Computed values

Ag2ZnSnS4 in I-4 by r2SCAN → average Ag Bader charge 0.44 e, average Zn Bader charge 0.97 e, average Sn Bader charge 1.59 e, average S Bader charge -0.86 e